Computed values

When Zn on Al's site in MgAlSbTe in Pmn21 is calculated with r²SCAN+rVV10, against HSE06's band edges, the Zn's acceptor level above the valence-band top is 0.39 eV and the defect's deepest level, from the nearer band edge is 0.39 eV.